Calculated properties

Calculations on TiAl3-type VPt3 (ε_biax = +1% in the (100) plane) with DFT-LDA yield a density of states within about 0.2 eV of the Fermi level of 1.013 states/eV per atom, a mean Fermi velocity of 2.941 10⁵ m/s, a spin polarisation near the Fermi level of 17.49 % and a largest spin moment on one atom of 0.371 μB. When unstrained VPt3 (phase not stated) is measured, the ordered moment is 1 μB (for V, 1.7 K, atomically ordered).

Calculations on NiAlGe in F-43m (+0.8% uniaxial strain along [110]) with DFT (PBEsol) yield a density of states within about 0.2 eV of the Fermi level of 0.343 states/eV per atom, a mean Fermi velocity of 8.865 10⁵ m/s, an energy relative to the unstrained cell of 0.475 meV/atom and a uniaxial stress, positive in tension of 1.235 GPa.

Calculations on ScTa5 in P-62m, No. 189 with DFT-LDA yield a density of states within about 0.2 eV of the Fermi level of 1.236 states/eV per atom.

Calculations on H2I3 in Fdd2, No. 43 with HISS yield a density of states within about 0.2 eV of the Fermi level of 0.399 states/eV per atom.

Calculations on CoAl4 in R-3m, No. 166 with HSE06 hybrid DFT (remark: doubtful: the run may have ended in a false, metastable or unconverged electronic or spin state) yield a density of states within about 0.2 eV of the Fermi level of 0.236 states/eV per atom, a spin polarisation near the Fermi level of -1.84 % and a largest spin moment on one atom of 1.666 μB.

With WC, we obtain for PdNi2Ga in P4/mmm, No. 123 a density of states within about 0.2 eV of the Fermi level of 0.902 states/eV per atom, a mean Fermi velocity of 2.563 10⁵ m/s, a spin polarisation near the Fermi level of -43.97 % and a largest spin moment on one atom of 0.354 μB.

Calculations on SrZrAg2 in P4/mmm with r2SCAN meta-GGA yield a density of states within about 0.2 eV of the Fermi level of 1.006 states/eV per atom, a mean Fermi velocity of 2.861 10⁵ m/s, a Drude plasma energy (mean over directions) of 3.613 eV, a Drude plasma energy (in the basal plane) of 4.145 eV, a Drude plasma energy (along c) of 2.193 eV and a resistivity times mean free path, ρλ (mean over directions) of 13.70 10⁻¹⁶ Ω m².

With r2SCAN meta-GGA, we obtain for PdNi2InSb in P3m1 (at 7.5 GPa) a density of states within about 0.2 eV of the Fermi level of 0.481 states/eV per atom.

Calculations on Ti2PtSSe5 in P3m1 (at 4 GPa) with MN15-L yield a density of states within about 0.2 eV of the Fermi level of 0.176 states/eV per atom.

Calculations on CoAlGe in P4/nmm, No. 129 with r2SCAN+rVV10 yield a density of states within about 0.2 eV of the Fermi level of 0.327 states/eV per atom, a spin polarisation near the Fermi level of 21.35 % and a largest spin moment on one atom of 0.653 μB.

With AM05, we obtain for FeCo2Pd in P4mm a density of states within about 0.2 eV of the Fermi level of 0.832 states/eV per atom, a mean Fermi velocity of 3.514 10⁵ m/s, a spin polarisation near the Fermi level of -59.34 % and a largest spin moment on one atom of 2.714 μB.

With WC, we obtain for SrLaZn3In in P3m1, No. 156 a density of states within about 0.2 eV of the Fermi level of 0.743 states/eV per atom.

With DFT (PBEsol), we obtain for NbAgCo4 in F-43m, No. 216 (using the NbAgCu4 cell parameters) a density of states within about 0.2 eV of the Fermi level of 1.476 states/eV per atom, a spin polarisation near the Fermi level of -61.06 % and a largest spin moment on one atom of 1.193 μB.

With r2SCAN meta-GGA, we obtain for TiCo3Zn2 in P4/mmm, No. 123 a density of states within about 0.2 eV of the Fermi level of 0.531 states/eV per atom, a shear modulus (Hill average) of 94.26 GPa, a Young's modulus (Hill average) of 242.6 GPa, an elastic constant C11 of 278.9 GPa, an elastic constant C12 of 158.1 GPa and an elastic constant C13 of 138.1 GPa.

Calculations on HfZrSi in P4/nmm with DFT-LDA yield a density of states within about 0.2 eV of the Fermi level of 0.605 states/eV per atom.

Calculations on hcp silver (+1.5% [11-20]/[0001] shear strain) with TPSS yield a density of states within about 0.2 eV of the Fermi level of 0.281 states/eV per atom and a mean Fermi velocity of 13.47 10⁵ m/s.

Calculations on MnFeGa2 in Fm-3m (on the lattice of MnFeAl2) with r2SCAN meta-GGA yield a density of states within about 0.2 eV of the Fermi level of 0.707 states/eV per atom, a mean Fermi velocity of 4.082 10⁵ m/s, a spin polarisation near the Fermi level of -55.67 % and a largest spin moment on one atom of 3.383 μB.

Calculations on ordered InAs0.25Sb0.75 in P3m1, No. 156 with vdW-DF-cx yield a density of states within about 0.2 eV of the Fermi level of 0.046 states/eV per atom.

With r2SCAN meta-GGA, we obtain for Hf3CO2 in Immm, No. 71 a density of states within about 0.2 eV of the Fermi level of 0.274 states/eV per atom.

With MS2, we obtain for CoAuIn3 in P3m1, No. 156 a density of states within about 0.2 eV of the Fermi level of 0.332 states/eV per atom.

With r2SCAN+SOC, we obtain for Hf5GaN4 in I4/m, No. 87 (under 6 GPa pressure) a density of states within about 0.2 eV of the Fermi level of 0.286 states/eV per atom.

Calculations on TiRuPdGa in I-4m2 with TM yield a density of states within about 0.2 eV of the Fermi level of 0.310 states/eV per atom and a mean Fermi velocity of 5.640 10⁵ m/s.

Calculations on HfTa3C4 in Cmmm, No. 65 with WC yield a density of states within about 0.2 eV of the Fermi level of 0.302 states/eV per atom.

With HISS, we obtain for Ti2Nb2Ru in R-3m, No. 166 a density of states within about 0.2 eV of the Fermi level of 0.721 states/eV per atom.